Computed values

Al2InP3 (Cc); r2SCAN meta-GGA; piezoelectric stress coefficient e_33 maximized over crystal orientation 0.03 C/m2; maximum longitudinal piezoelectric strain coefficient 0.3 pC/N; highest piezoelectric d constant for shear deformation 0.6 pC/N; magnitude of d_h 0.0 pC/N; maximum g_33 over all directions 3.2 mV m/N; largest squared electromechanical coupling coefficient for thickness vibration 0.0 %
plumboselite (Pb3O2(SeO3)) (Cmc21); r2SCAN+rVV10 and r2SCAN; piezoelectric stress coefficient e_33 maximized over crystal orientation 0.32 C/m2; maximum longitudinal piezoelectric strain coefficient 6.3 pC/N; highest piezoelectric d constant for shear deformation 23.6 pC/N; magnitude of d_h 5.4 pC/N; maximum g_33 over all directions 30.5 mV m/N; largest squared electromechanical coupling coefficient for thickness vibration 0.6 %
Ag2CdS3SeSn (Cm); r2SCAN+rVV10 and r2SCAN; piezoelectric stress coefficient e_33 maximized over crystal orientation 0.38 C/m2; maximum longitudinal piezoelectric strain coefficient 11.1 pC/N; highest piezoelectric d constant for shear deformation 21.1 pC/N; magnitude of d_h 0.8 pC/N; maximum g_33 over all directions 112 mV m/N; largest squared electromechanical coupling coefficient for thickness vibration 1.8 %
CuInSiSe4 (I-4); r2SCAN+rVV10 and r2SCAN; piezoelectric stress coefficient e_33 maximized over crystal orientation 0.22 C/m2; maximum longitudinal piezoelectric strain coefficient 4.4 pC/N; highest piezoelectric d constant for shear deformation 14.5 pC/N; magnitude of d_h 0.0 pC/N; maximum g_33 over all directions 48.2 mV m/N; largest squared electromechanical coupling coefficient for thickness vibration 0.6 %
Ag2CdSeSiTe3 (Cm); r2SCAN+rVV10 and r2SCAN; piezoelectric stress coefficient e_33 maximized over crystal orientation 0.20 C/m2; maximum longitudinal piezoelectric strain coefficient 5.2 pC/N; highest piezoelectric d constant for shear deformation 8.0 pC/N; magnitude of d_h 0.6 pC/N; maximum g_33 over all directions 50.9 mV m/N; largest squared electromechanical coupling coefficient for thickness vibration 0.6 %
Al2MgO16Si6 (P1); r2SCAN meta-GGA; piezoelectric stress coefficient e_33 maximized over crystal orientation 0.18 C/m2; maximum longitudinal piezoelectric strain coefficient 2.6 pC/N; magnitude of d_h 3.0 pC/N; maximum g_33 over all directions 65.0 mV m/N; largest squared electromechanical coupling coefficient for thickness vibration 0.9 %; highest thickness-shear piezoelectric coupling K² 1.0 %
Hf2Ni4Sb4Zr (I-42m); r2SCAN meta-GGA; piezoelectric stress coefficient e_33 maximized over crystal orientation 0.02 C/m2; maximum longitudinal piezoelectric strain coefficient 0.1 pC/N; highest piezoelectric d constant for shear deformation 0.6 pC/N; magnitude of d_h 0.0 pC/N; maximum g_33 over all directions 0.7 mV m/N; largest squared electromechanical coupling coefficient for thickness vibration 0.0 %
SrLaCoO4 (I4mm); r2SCAN+U; piezoelectric stress coefficient e_33 maximized over crystal orientation 1.07 C/m2; maximum longitudinal piezoelectric strain coefficient 5.0 pC/N; highest piezoelectric d constant for shear deformation 5.8 pC/N; magnitude of d_h 0.9 pC/N; maximum g_33 over all directions 34.9 mV m/N; largest squared electromechanical coupling coefficient for thickness vibration 2.8 %
F19O5V6 (Cm); r2SCAN+U+rVV10 and HSE06; piezoelectric stress coefficient e_33 maximized over crystal orientation 3.25 C/m2; maximum longitudinal piezoelectric strain coefficient 38.1 pC/N; highest piezoelectric d constant for shear deformation 63.7 pC/N; magnitude of d_h 17.7 pC/N; maximum g_33 over all directions 299 mV m/N; largest squared electromechanical coupling coefficient for thickness vibration 48.6 %
AgAlSnTe4 (I-4); r2SCAN+rVV10 and r2SCAN; piezoelectric stress coefficient e_33 maximized over crystal orientation 0.17 C/m2; maximum longitudinal piezoelectric strain coefficient 4.6 pC/N; highest piezoelectric d constant for shear deformation 14.8 pC/N; magnitude of d_h 0.0 pC/N; maximum g_33 over all directions 43.3 mV m/N; largest squared electromechanical coupling coefficient for thickness vibration 0.4 %
CuGeHo3S7 (P6_3); r2SCAN meta-GGA; piezoelectric stress coefficient e_33 maximized over crystal orientation 1.69 C/m2; maximum longitudinal piezoelectric strain coefficient 63.2 pC/N; highest piezoelectric d constant for shear deformation 66.6 pC/N; magnitude of d_h 20.1 pC/N; maximum g_33 over all directions 247 mV m/N; largest squared electromechanical coupling coefficient for thickness vibration 24.4 %
AgInMgSe3 (Cm); r2SCAN+rVV10 and r2SCAN; piezoelectric stress coefficient e_33 maximized over crystal orientation 0.29 C/m2; maximum longitudinal piezoelectric strain coefficient 7.4 pC/N; highest piezoelectric d constant for shear deformation 12.7 pC/N; magnitude of d_h 0.5 pC/N; maximum g_33 over all directions 92.1 mV m/N; largest squared electromechanical coupling coefficient for thickness vibration 1.4 %
Sr2ZnSbAs (Cmc21); r2SCAN+rVV10 and r2SCAN; piezoelectric stress coefficient e_33 maximized over crystal orientation 0.26 C/m2; maximum longitudinal piezoelectric strain coefficient 5.2 pC/N; highest piezoelectric d constant for shear deformation 10.4 pC/N; magnitude of d_h 1.0 pC/N; maximum g_33 over all directions 37.1 mV m/N; largest squared electromechanical coupling coefficient for thickness vibration 0.7 %
BaGeSe2 (Pmc2_1); r2SCAN+rVV10 and r2SCAN; piezoelectric stress coefficient e_33 maximized over crystal orientation 0.29 C/m2; maximum longitudinal piezoelectric strain coefficient 4.6 pC/N; highest piezoelectric d constant for shear deformation 11.3 pC/N; magnitude of d_h 3.1 pC/N; maximum g_33 over all directions 26.5 mV m/N; largest squared electromechanical coupling coefficient for thickness vibration 0.6 %
AsGaGeSe (P3m1); r2SCAN+rVV10 and r2SCAN; piezoelectric stress coefficient e_33 maximized over crystal orientation 0.16 C/m2; maximum longitudinal piezoelectric strain coefficient 2.1 pC/N; highest piezoelectric d constant for shear deformation 3.7 pC/N; magnitude of d_h 1.3 pC/N; maximum g_33 over all directions 21.4 mV m/N; largest squared electromechanical coupling coefficient for thickness vibration 0.3 %
Cs2O13V5 (I4mm); r2SCAN+U and HSE06; piezoelectric stress coefficient e_33 maximized over crystal orientation 0.17 C/m2; maximum longitudinal piezoelectric strain coefficient 4.0 pC/N; magnitude of d_h 7.8 pC/N; maximum g_33 over all directions 71.0 mV m/N; largest squared electromechanical coupling coefficient for thickness vibration 1.6 %; thin-film piezo coefficient e31f (max.) 0.22 C/m2